Simulation summary

Compound	Symmetry	System	Functional	Remark	Result
Pb3Si	R3m	-	PET-MAD-S 1.6 (machine-learned potential)	-	mean atomic volume 35.7 A^3/atom
SnSiO4	F-43m	-	PBEsol+U	doubtful	hole effective mass (harmonic mean over directions) 2.493 m_e
wurtzite MgSe	P63mc	-	WC	-	mean atomic volume 26.7 A^3/atom
BaO6SrTiZr	Pmmm	at 8 GPa	rigid-ion Morse (force field)	-	mean atomic volume 12.9 A^3/atom